compound & symmetry & method & mean Bader basin volume V$_{Bader}$ of Sc [Å^3] & mean Bader basin volume V$_{Bader}$ of Hf [Å^3] & mean Bader basin volume V$_{Bader}$ of B [Å^3] \\
\hline
scandium hafnium boride (ScHf$_{2}$B$_{6}$) & P6/mmm & DFT (r2SCAN) & 9.0 & 11.7 & 9.5 \\